When [Mg(C₂O₄)(H₂O)₄] dissolved in water (octahedral, singlet, ligand bound by 2 carboxyl O; ligand, in any protonation state: oxalate) is calculated with B3LYP-D4/C-PCM with 12 explicit outer waters, the mean bond length from Mg to the ligand's carboxyl O is 2.081 Å, the mean bond length from Mg to water is 2.091 Å, the number of hydrogen bonds donated to the outer waters is 8 and the number of hydrogen bonds accepted from the outer waters is 5.